an intermediate of the proton-transfer (protolysis) reaction TaCl5 + N2H4 → Ta(NH2NH)Cl4 + HCl in the gas phase (singlet state, with the old H-N and the new Ta-N as its only reacting bonds) was studied in ωB97M-V//ωB97X-D3(BJ) (remark: not checked against measurements), where its ΔH(298 K) relative to separated reactants equals -23.1 kJ mol⁻¹.